First-principles data

r2SCAN meta-GGA run on SrSc₂O₂ (space group P4/nmm) finished: total magnetic moment per atom = 0.00 μ_B/atom